Calculated properties

crystal & symmetry & system & method & remark & result \\
\hline
polar orthorhombic (Pca21) Hf0.5Zr0.5O2 with N on 1.56% of the anion sites and F on 1.56% of the anion sites & - & stress-free, one quasi-random Hf16Zr16O62NF cell, single domain, axis 1 the long one and 3 along the polarization as counted from fluorite & DFT (LDA) & not checked against measurements & piezoelectric constant d33 -2.5 pm/V; piezoelectric constant d31 -1.1 pm/V; piezoelectric constant d32 -2.3 pm/V; piezoelectric constant d15 -1.8 pm/V; piezoelectric constant d24 7.9 pm/V; piezoelectric constant d33,f of a clamped film (along c) -3.71 pm/V \\
rutile GeO2 & P42/mnm & Hf on Ge's site, neutral, 1e20 defects/cm³, 300 K, relaxation-time approximation & r2SCAN + T-matrix and Boltzmann transport & this method missed its lab check & phonon frequency (below which 50% of the heat is carried) 4.3 THz; phonon mean free path (below which 50% of the heat is carried) 44 nm \\
MeSO3H adsorbed on bare W(110) & - & coverage 0.88 per nm², intact & vdW-DF2 & at best metastable, as a reacted form is lower in r2SCAN+rVV10 & shortest bond from adsorbate O to surface W 2.31 Å \\
gas-phase dissociative ionization e⁻ + AlCl(SMe) → AlCl⁺ + SMe + 2 e⁻ & - & - & ωB97M-V//ωB97X-D3(BJ) & not checked against measurements & thermochemical threshold energy at 0 K 10.88 eV \\
wurtzite GaN & P63mc & interstitial F next to interstitial F, charge -1, spin 1/2, about Cs symmetry, nucleus: Ga with 4 N at 1.92 to 1.95 Å, 4.02 Å from the atom with the most spin, mean of 2 alike & PBEsol on HSE06 geometries & the isotropic part lacks core polarization & isotropic ⁶⁹Ga hyperfine coupling a -2.63 MHz; axial ⁶⁹Ga hyperfine coupling b (A∥ = a + 2b) 1.39 MHz \\
scandium trialuminide (Al$_{3}$Sc) & Pm$\bar{3}$m, #221 & freestanding 0.46-nm-diameter nanowire oriented along the [111] direction, 7 atoms per repeat, as Al5Sc2 & RPBE on rescaled r2SCAN geometries & partly reconstructed from the ideal cut; its moments gain little, and may vanish with more k-points & largest atomic magnetic moment 0.00 μB \\
aqueous conversion of [Hg(NH3)3(H2O)2]²⁺ (trigonal bipyramidal, singlet) to [Hg(NH3)3]²⁺ (T-shaped, singlet) & - & balanced by liquid water & PBE0-D3(BJ)/SMD//B3LYP-D4 with no outer waters & not checked against measurements & standard Gibbs energy change at 25 °C -10.1 kJ/mol \\
bare monoclinic WO3(001) & - & etch step HCl(g) → Cl (on 1 W) + H (on 1 O) (HCl splitting its H-Cl bond, starting over W and O), 1.08 nm² cell & HSE06-D3(BJ)//r2SCAN+rVV10 & not checked against measurements & activation barrier (from the adsorbed state) 0.20 eV; transition-state energy (relative to the separated reactants) -0.38 eV; reverse barrier -0.03 eV; overall barrier (largest rise from any state to a later one) 0.22 eV \\
Ga dangling bond (backed by three N) with added H near the interface of SiO2 on GaN(1-100) & - & 0.6 Å into the GaN from interface 1 & DFT-r2SCAN & one site in one model; a lower structure may be missing; not checked against measurements & binding energy (positive if bound) relative to a free H atom (charge 0 before and after) 3.36 eV; binding energy (positive if bound) relative to a free H atom (Fermi level at the CBM of GaN) 3.36 eV \\
Al$_{3}$Zr$_{4}$ & P6/mmm, #191 & r2SCAN structure & DFT-r2SCAN & - & ballistic conductance per area (across the (0001) plane) 0.493 ×10¹⁵ S/m²; ballistic conductance per area (across the (10-10) plane) 0.339 ×10¹⁵ S/m²; ballistic conductance per area (across the (11-20) plane) 0.336 ×10¹⁵ S/m²; ballistic conductance per area (across the (10-11) plane) 0.477 ×10¹⁵ S/m² \\
ligand dissociation on Al/Ni-terminated NiAl(110) (*Ni(cyclo[CCHCHCHCH])(CH$_{2}$CHCH$_{2}$) → *Ni(CH$_{2}$CHCH$_{2}$) + *cyclo[CCHCHCHCH]) & - & - & RPBE//rev-vdW-DF2 & - & activation barrier from the adsorbed reactant 0.61 eV \\
wet-etch reaction in which aqueous F⁻ breaks the Si-Si bond of silicon modeled as a Si(SiH$_{3}$)$_{3}$-SiH$_{3}$ cluster & - & 3 further explicit waters, etchant at 1 mol/L, direct path with no adduct & PBE0-D3(BJ)/SMD//B3LYP-D4 & this method missed its lab check; the change with temperature is unreliable & log10 of the Eyring rate per bond in s⁻¹ (80 °C, 1 mol/L of etchant) -8.9 \\